Calculated properties

1. low-density amorphous InGaZnO$_{4}$ (4.75 g/cm³), Ga atom (bonded to 4 O; 3.16 Å from the defect) at an O vacancy holding one H (charge -1; as H on metal; the missing O was bonded to 2 In, 1 Ga and 1 Zn; nearest metals Zn at 2.1 Å, Ga at 2.2 Å, In at 2.6 Å, Ga at 3.2 Å and In at 3.2 Å): LAK on r²SCAN geometries (remark: such values missed their lab check; a learned potential made the glass; it may ionize in a larger cell; metals trap two of the electrons, and in HSE06 such forms are almost never as stable as charge +1; includes a lasting rearrangement of the glass) ⁷¹Ga quadrupole coupling constant (C_Q) -17.6 MHz